Compound; Symmetry; Theory; Result
YMn2GeSi; #107; r2SCAN+DMFT at 600 K with a fixed double counting, paramagnetic; "charge gap of the paramagnetic DMFT solution 0.0 eV; largest equal-time local moment along one axis in DMFT 2.93 Bohr magnetons; long-time μ_loc (DMFT) 2.43 Bohr magnetons"
Al2SeS2; #109; HSE06 hybrid DFT; calculated E_g 3.81 eV